DFT results

Compound; Symmetry; Case; Functional; Remark; Result
MnFe5Co2; #35; (010)-oriented surface, 5.9 Å thick film; DFT (r2SCAN); doubtful: the cell isn't fully relaxed; "near-Fermi-level density of states (DOS, window half-width ≈ 0.2 eV) 0.811 states/eV per atom; electron spin polarization in an energy window around E_F -59.02 %; maximum site-projected spin moment 3.753 μ_B"
Co8NiAg; #156; -; hybrid DFT (HSE06); -; E_f -0.1 eV per atom